Calculations on the reaction O(surface) + 1/2 S2(g) → S(surface) + 1/2 O2(g) on initially bare rutile GeO2(110), after replacing 5.6 O per nm² by S (1.07 nm² cell) with HSE06//r2SCAN+rVV10 (remark: not checked against measurements; a rebuilt layer, which a real surface needn't reach; sensitive to the slab's thickness) yield an average ΔE of reaction over the coverage range from zero to the present coverage of 1.68 eV. Calculations on interstitial C paired with a Si substitutional (C(i)–Si(C)) in cubic diamond (carbon) (charge +1, C1 but nearly Cs symmetry, local vibrational mode: the highest of 3, mainly a stretch of C-C) with DFT (r2SCAN) yield a vibrational frequency in the harmonic approximation of 1887 cm⁻¹, a harmonic frequency with ¹³C substituted for ¹²C at the defect C atom of 1851 cm⁻¹ and an ω_harm (¹²C → ¹³C at one C 1.30 Å from defect C) of 1856 cm⁻¹. Calculations on a Hf atom (in C4H12HfN2; bonded to 2 N, and to 4 O of the surface) of the adsorbed product of the step Hf(NMe2)3* → Hf(NMe2)2* + NMe2* (earlier: Hf(NMe2)4 dissociates at its bond to NMe2) on clean (101)-oriented anatase-type TiO2 surface (adsorption density 0.86 nm⁻²) with r2SCAN ΔSCF on r2SCAN+rVV10 geometries (remark: not checked against measurements; the product may have lower forms; less sure for a transition metal in a compound) yield a Hf 4f7/2 core-level binding energy shift relative to hafnium bonded to 4 nitrogen atoms in gas-phase tetrakis(dimethylamido)hafnium of 1.41 eV, an initial-state contribution to the Hf 4f7/2 core-level shift relative to Hf bonded to 4 N in gaseous Hf(NMe2)4 of 2.40 eV and a final-state effect on the Hf 4f7/2 core-level binding-energy shift relative to Hf bonded to 4 N in gas-phase tetrakis(dimethylamido)hafnium (TDMAH) of -0.99 eV. With PBEsol ΔSCF on HSE06 geometries, we obtain for an O atom (bonded to 4 Hf at 2.08 to 2.29 Å; 2.5 Å from the defect's centre; 2.5 Å into the monoclinic HfO2 from the interface) at an O vacancy (charge 0; 3.4 Å into the monoclinic HfO2 from the interface) in a stack of monoclinic HfO2(001)/amorphous SiO2 stack (remark: atoms' shifts narrowly missed their lab check; one small model of the interface) an O 1s core-level shift relative to the same atom in the defect-free structure of 0.08 eV, a ΔEB^initial(O 1s) vs. the same atom without the defect of 0.18 eV and a final-state relaxation contribution to the O 1s BE shift vs. the same atom with no defect of -0.10 eV. Calculations on a Zn atom (bonded to 4 O; 2.47 Å from the defect) at interstitial H (charge -1; as a hydroxyl; nearest metals Ga at 2.4 Å, Zn at 2.5 Å, Zn at 2.5 Å, Ga at 2.8 Å and Ga at 3.0 Å) in Ga-Zn-O in the amorphous phase (Ga:Zn at. ratio 1:1) with DFT (r2SCAN) (remark: such values missed their lab check; a learned potential made the glass; metals trap two of the electrons) yield a ⁶⁷Zn C_Q of -20.6 MHz and a quadrupole asymmetry parameter η of 0.26. Calculations on a Ti adatom on Ru(10-10) with r2SCAN+rVV10 (remark: this method missed its lab check on metal adatoms; the slab's magnetism may be an artefact) yield an Eb of the adatom relative to the free atom (negative = bound) of -6.055 eV. Calculations on the reaction N-SiH(NMe2)2* + N → N-SiH(NMe2)(NMeCH2)* + NH (hydrogen abstraction by a radical; following N-H* + SiH(NMe2)3 → N-SiH(NMe2)2* + HNMe2; the grafted Si is bonded to one NH of the surface) on (0001)-oriented beta-Si3N4 with surface concentrations of 6.0 NH2/nm2 and 6.0 NH/nm2 (cell area 1.50 nm²) with HSE06-D3(BJ)//r2SCAN+rVV10 (remark: not checked against measurements; no other adsorption site was searched) yield a binding energy of the reactant to the surface (negative if bound) of -0.08 eV. With PBEsol ΔSCF on r2SCAN+rVV10 geometries, we obtain for a surface O atom (bonded to 3 Al, and to Ta of the adsorbate; 0.2 Å above the adsorbate-free surface's top heavy atom) beside intact adsorbed Ta(NtBu)(NEt2)3 on bare α-Al2O3(0001) (coverage 0.73 per nm²) (remark: its lab check passed, but had no case like this; partly dissociated, with a bond stretched by over 18%) an O 1s core ionization energy (relative to the vacuum level of the surface with no adsorbate, calibrated using one experimental peak) of 535.82 eV and a ΔBE(O 1s) vs. the substrate peak of 0.35 eV. With LC-ωPBE-D3(BJ)/SMD//B3LYP-D4, we obtain for Si-Si bond cleavage in SiH2(SiH3)-SiH3 (a cluster model of silicon) by F⁻ in aqueous solution (no further explicit waters, etchant at 1 mol/L, associative path) (remark: this method missed its lab check; the change with temperature is unreliable; rough, as its top isn't a saddle; with so few waters the barrier may be far off) a base-10 logarithm of the per-bond Eyring rate in s⁻¹ at 80 °C and an etchant concentration of 1 mol L⁻¹ of 3.1. Calculations on a surface Zn atom (bonded to 3 O, and to F of the adsorbate; 0.1 Å above the adsorbate-free surface's top heavy atom; Zn-O 1.93 to 2.06 Å, Zn-adsorbate F 1.86 Å; one of 2 alike) beside reacted NF3 (split into FN (on O) and 2 × F (on Zn)) on ZnO(10-10) (wurtzite, clean surface) (adsorption density 0.75 nm⁻²) with HSE06 ΔSCF on r2SCAN+rVV10 geometries (remark: its lab check passed, but had no case like this; its calibration, in a metal, may not carry over; other products may be lower) yield a Zn 2p3/2 core ionization energy (relative to the vacuum level of the surface with no adsorbate, calibrated using one experimental peak) of 1026.39 eV. Calculations on O on N's site near the interface of Al2O3 on GaN(0001) (0.9 Å into the GaN from interface 1, the Ga face, (0001), of GaN against Al2O3) with DFT (r2SCAN) (remark: one site in one model; shallow levels aren't counted) yield a charge state stable throughout the band gap of GaN of 1 e. Calculations on H in an interstitial position paired with substitutional Y on the Hf site (H(i)–Y(Hf)) in monoclinic hafnium(IV) oxide (space group P2_1/c) (charge +1, spin 1/2, about C1 symmetry, nucleus: O with 2 Hf at 2.14 to 2.17 Å and 1 Y at 2.39 Å, with the most spin) with PBEsol on HSE06 geometries yield an isotropic ¹⁷O HFCC of -17.2 MHz, a ¹⁷O dipolar hyperfine coupling T (A∥ = a_iso + 2T) of -69.0 MHz, an e²qQ/h for ¹⁷O of -7.81 MHz and a Voronoi atomic spin population ρ of 0.474 electrons. Calculations on the reaction Hf-N + H2 → Hf-H + H-N of one molecule with one Hf-N bond in Hf2Si2O5N2 with an amorphous structure (min. found across such bonds) with r2SCAN on r2SCAN+rVV10 geometries (remark: the same calculation in r2SCAN+rVV10 missed its lab check on reaction energies; a learned potential made the glass; the search is unsure in glasses with a metal; the attacked bond doesn't fully break) yield a product-state energy with the free molecule plus empty glass as the zero of energy (negative = more stable) of -0.39 eV. Calculations on substitutional Re on the Si site (Re(Si)) in Si2CN4 (silicon carbodiimide nitride) (space group Aea2) with r2SCAN with HSE06 band edges yield a highest stable defect charge state of 2 e. With r2SCAN on r2SCAN+rVV10 geometries, we obtain for the reaction Zn-O + NH3 → Zn-NH2 + H-O of one molecule with one Zn-O bond in InGaZnO4 with an amorphous structure (at one 1.95 Å bond picked for a low transition state and for a low product, with the attacked Zn bonded to 4 O, and the leaving O to 2 Zn, 1 Ga and 1 In at angles of 90°, 104° and 157° to the bond) (remark: the same calculation in r2SCAN+rVV10 missed its lab check on reaction energies; a learned potential made the glass; other bonds change too; the search is unsure in glasses with a metal; the attacked bond doesn't fully break) a product-state energy with the free molecule plus empty glass as the zero of energy (negative = more stable) of -0.07 eV. Calculations on an O atom (bonded to 3 In at 2.11 to 2.15 Å) in amorphous In-Ga oxide (In:Ga = 2:1) (defect-free, quenched sample 7) with r2SCAN with semicore states (remark: such values missed their lab check; a learned potential made the glass) yield a nuclear quadrupole coupling constant C_Q of ¹⁷O of 4.97 MHz. With r2SCAN with HSE06 band edges, we obtain for H in an interstitial position (H(i)) in ordered AlSb0.125As0.875 (space group F-43m) (ordered phase of the alloy) (remark: a lower state may be missing) an E(+/−) - E_VBM of 0.68 eV and an E_CBM - E(+/−) of 0.97 eV. With r2SCAN-D4//ωB97X-D3(BJ), we obtain for the product complex for the gas-phase silylation reaction MoI4 + Si2H6 → Mo(SiH3)I3 + SiH3I (2S+1 = 3) (remark: not checked against measurements) an enthalpy relative to the separated reactants at 298 K of 25.3 kJ mol⁻¹. Calculations on AlAs (space group F-43m) (in tension along [210], other stresses relaxed) with DFT (r2SCAN) yield a minimum eigenvalue of the acoustic tensor at 22.5% tensile strain of 6.6 GPa. Calculations on gaseous C2F3Cl (name: chlorotrifluoroethylene) with binary-encounter-Bethe (BEB) theory on G0W0 levels//ωB97X-D3(BJ) (remark: not checked against measurements) yield a total EI cross section (12 eV) of 0.170 Å², a total EI cross section (15 eV) of 0.664 Å², a total EI cross section (20 eV) of 2.09 Å², a total EI cross section (30 eV) of 5.07 Å², a total EI cross section (50 eV) of 8.20 Å² and a total EI cross section (70 eV) of 9.34 Å². Calculations on atomic Cl adsorbed on Ni/Si-terminated NiSi(111) precovered with 3.5 N(CH3)2 per nm² (1.16 nm² cell) with rev-vdW-DF2 yield a minimum bond length from adsorbed-species chlorine to surface silicon of 2.17 Å. Calculations on Mo on Au's site in Au (space group Fm-3m) with PBEsol on r2SCAN geometries yield a μ(Mo) of 1.16 μB. Calculations on substitutional Zn on the Ga site paired with substitutional Hf on the Ga site (Zn(Ga)–Hf(Ga)) in beta-gallium sesquioxide (charge +1, spin 1/2, on the Ga site with 4 O at a mean 1.84 Å and the Ga site with 6 O at a mean 2.00 Å, about C1 symmetry, nucleus: Ga with 4 O at 1.82 to 1.87 Å, 3.19 Å from the atom with the most spin) with DD-PBE0 on HSE06 geometries yield a Voronoi atomic spin population ρ of -0.003 electrons. With hybrid DFT (HSE06), we obtain for the O vacancy paired with substitutional C on the Si site (V(O)–C(Si)) in α-quartz silicon(IV) oxide (space group P3_221) (total magnetization (μB): 1 for q = +1, 0 for q = 0, metastable minimum for q = 0) (remark: one charge is never the lowest (negative U); other motions may carry the capture; one vibration describes it poorly; such barriers missed their lab check, and real ones can be far lower) a Marcus electron-capture barrier, q = +1 of 0.14 eV. Calculations on SiHF3 adsorbed on silicon-terminated ZrSi2(021) (lattice axes c < a < b) with detailed balance with unit sticking on rev-vdW-DF2 (remark: this method missed its lab check on binding energies) yield a lg(k_des/s⁻¹) at T = 200 °C of 13.4, a lg(k_des/s⁻¹) at T = 300 °C of 13.6 and a lg(k_des/s⁻¹) at T = 400 °C of 13.7. With r2SCAN+rVV10, we obtain for the reaction Si-OH + H2S → Si-SH + H2O of one molecule with one Si-OH bond in SiO2 (amorphous, Si:OH = 6:1, model formula Si36O75H6) (at one 1.61 Å bond picked as typical, with the attacked Si bonded to 4 O, and the leaving O to 1 H and 1 Si at an angle of 117° to the bond, in the product) (remark: the glass is a bond-switching model) a Si(attacked)–S(molecule) distance of 2.11 Å. Calculations on W interstitial at the 90° Shockley partial dislocation in Si (elemental silicon) (space group Fd-3m) (Burgers vector 1/6⟨112⟩, line along ⟨110⟩, glide plane (111), core structure: glide set, with the single-period reconstruction, one defect per 15.4 Å of line) with DFT (r2SCAN) yield a distance between tungsten and its closest atom in the bulk, charge 0 of 2.44 Å, a Lowdin charge of W, bulk defect in charge state 0 of 0.04 e and a defect-induced volume change upon relaxation in the bulk, charge 0 of 2.5 Å³. With RPBE//rev-vdW-DF2, we obtain for adsorbed AlCl2I on the Al/Cu-terminated (001) facet of the η2 phase of CuAl (lattice parameters a > c > b) (remark: the same calculation in rev-vdW-DF2 missed its lab check) an E_ads (negative if bound) of -1.39 eV and a formation energy (reference phases: Al(s), HCl(g), HI(g), H2(g)) of -4.20 eV. Calculations on H in an interstitial position paired with substitutional Cl on the O site (H(i)–Cl(O)) in monoclinic zirconium(IV) oxide (space group P2_1/c) (charge -1, at a 3-fold site of O, C1 symmetry, local vibrational mode: the highest of 3) with DFT (r2SCAN) yield a vibrational frequency in the harmonic approximation of 1543 cm⁻¹, a harmonic frequency calculated in the 72-atom host supercell with one k-point of 1533 cm⁻¹ and a wavenumber ν̃ in the harmonic approximation for ²H on the defect's H site of 1102 cm⁻¹. With HISS, we obtain for H interstitial in amorphous In-Ga-Zn-O (In:Ga:Zn = 2:2:1) (168-atom supercell, sample 5, EF at the CBM, referenced to ½H2) (remark: a learned potential made the glass; not checked against measurements) a formation energy of a hydroxyl with two nearby trapped electrons at the most stable site in charge state -1 of 0.02 eV. Calculations on an H atom (neighbours In at 1.97 Å (which has 5 O), In at 2.00 Å (5 O); nearest O at 2.77 and 2.78 Å) at an O vacancy holding one H (charge +1; as H on metal; the missing O was bonded to 3 In; nearest metals In at 2.2 Å, In at 2.5 Å, In at 2.6 Å, In at 2.8 Å and Ga at 3.0 Å) in In-Ga-O in the amorphous phase (In:Ga at. ratio 3:1) with LAK on r2SCAN geometries (remark: such values missed their lab check, which had only other elements; a learned potential made the glass) yield a ²H NMR quadrupolar coupling parameter C_Q of 0.038 MHz and a quadrupole asymmetry parameter η of 0.36. With PBEsol ΔSCF on HSE06 geometries, we obtain for an Al atom (bonded to 4 O at 1.73 to 1.84 Å and 1 F at 2.10 Å; bonded to the added F; 2.8 Å into the amorphous Al2SiO5 from the interface at the Ga face (0001) of GaN) at a Ga dangling bond (backed by three N) with added F (charge 0; 0.2 Å into the GaN from the interface at the Ga face (0001) of GaN) in a stack of Al2SiO5 on GaN(0001) (remark: atoms' shifts narrowly missed their lab check; one small model of the interface; the frozen core made Al's shifts 12% off in test molecules) a ΔEB(Al 2p) referenced to the average line position inside the a-Al2SiO5 layer without the defect of -1.05 eV, an Al 2p binding energy shift due to initial-state effects, relative to the line averaged over the interior of the amorphous Al2SiO5 before the defect is introduced of -1.09 eV and a screening contribution to the Al 2p binding-energy shift with respect to the average inside the a-Al2SiO5 without the defect of 0.04 eV.